We ran HSE06 + SOC on holes in Pb₆Se₅ (lead selenide) in C2/m, no. 12 and found that its thermoelectric power (TEP) at 900 K with doping of 1e+18 per cubic centimetre is -10 uV/K, its thermoelectric power (TEP) at 900 K with doping of 1e+19 per cubic centimetre is -9 uV/K, its thermoelectric power (TEP) at 900 K with doping of 1e+20 per cubic centimetre is -1 uV/K and its thermoelectric power (TEP) at 900 K with doping of 1e+21 per cubic centimetre is 40 uV/K. When holes in cubic In₂Ge₂O₇ is calculated with r2SCAN + SOC, the thermoelectric power (TEP) at 900 K with doping of 1e+18 per cubic centimetre is 866 uV/K, the thermoelectric power (TEP) at 900 K with doping of 1e+19 per cubic centimetre is 667 uV/K, the thermoelectric power (TEP) at 900 K with doping of 1e+20 per cubic centimetre is 469 uV/K and the thermoelectric power (TEP) at 900 K with doping of 1e+21 per cubic centimetre is 269 uV/K. We ran DFT-r2SCAN on SrSbF₅ in P2₁/c, no. 14 and found that its average self-force constant of Sr is 115 N/m, its average self-force constant of Sb is 343 N/m and its average self-force constant of F is 101 N/m. We ran HSE06 + SOC on electron carriers in Hg₂SO₄ in P2/c, no. 13 and found that its thermoelectric power (TEP) at 600 K with doping of 1e+18 per cubic centimetre is -479 uV/K, its thermoelectric power (TEP) at 600 K with doping of 1e+19 per cubic centimetre is -284 uV/K and its thermoelectric power (TEP) at 600 K with doping of 1e+20 per cubic centimetre is -114 uV/K. When intermetallic InBi in P4/nmm, no. 129 is calculated with r2SCAN+rVV10, the one-dimensional rms displacement of In atoms at 298 K is 0.145 Å and the one-dimensional rms displacement of Bi atoms at 298 K is 0.143 Å. When YSb3O9 in P21/m (at 300 K) is calculated with DFT-r2SCAN, the median heat-carrier MFP is 69 nm, the median phonon group velocity (heat-carrying modes) is 3.4 km/s and the median relaxation time of heat-carrying phonons is 17 ps. We ran r2SCAN + SOC on electron carriers in BaAgScS₃ (barium silver scandium sulfide) in P2₁/m, no. 11 (remark: The undoped crystal's own electrons and holes change the coefficient by 10 μV/K or more up to 10¹⁸ per cm³ at 900 K, and the second set's often at heavier doping and lower temperature too. Those values hang on the gap, and on giving electrons and holes the same relaxation time. r2SCAN usually makes a gap too narrow. HSE06 gives these bands a gap of 1.66 eV) and found that its thermoelectric power (TEP) at 900 K with doping of 1e+18 per cubic centimetre is -571 uV/K, its thermoelectric power (TEP) at 900 K with doping of 1e+19 per cubic centimetre is -397 uV/K, its thermoelectric power (TEP) at 900 K with doping of 1e+20 per cubic centimetre is -206 uV/K and its thermoelectric power (TEP) at 900 K with doping of 1e+21 per cubic centimetre is -59 uV/K. We ran r2SCAN+U+rVV10 on Ni(BF4)2 in C2/c (remark: without LO-TO splitting) and found that its top zone-centre optical mode is 1262 cm⁻¹. When 2H-MoSe2 in P63/mmc is calculated with r2SCAN+rVV10 and r2SCAN, the Fröhlich coupling constant α for electrons is 0.025, the electron polaron binding energy is 0.93 meV, the electron polaron mass is 0.64 mₑ, the αh is 0.031, the hole polaron binding energy is 1.1 meV and the m* (hole polaron) is 0.97 mₑ. We ran r2SCAN + SOC on electron carriers in Bi₇Ta₃O₁₈ (bismuth tantalum oxide) in C2/m, no. 12 and found that its thermoelectric power (TEP) at 300 K with doping of 1e+18 per cubic centimetre is -606 uV/K, its thermoelectric power (TEP) at 300 K with doping of 1e+19 per cubic centimetre is -408 uV/K, its thermoelectric power (TEP) at 300 K with doping of 1e+20 per cubic centimetre is -216 uV/K and its thermoelectric power (TEP) at 300 K with doping of 1e+21 per cubic centimetre is -42 uV/K. We ran DFT-r2SCAN on CaO₂ (calcium oxide) in Pna2₁, no. 33 (remark: The zero-point shift is larger than 1.5 eV, far beyond any that we have tested, so it's doubtful) and found that its hole Fröhlich polaron binding energy is 476 meV and its electron Fröhlich polaron binding energy is 295 meV. When GaCr₃HfSe₈ (gallium chromium hafnium selenide) in R3m, no. 160 is calculated with r2SCAN and PBEsol+U, the effective e33 along the optimum direction is 0.16 C m⁻², the largest longitudinal piezoelectric modulus d is 1.9 pC/N, the maximum piezoelectric strain constant in shear is 4.5 pC/N, the hydrostatic charge coefficient dh (absolute value) is 2.1 pC/N, the maximum longitudinal piezoelectric voltage coefficient g33* is 13.9 mV m/N and the highest electromechanical coupling constant K² (thickness mode) is 0.2 %.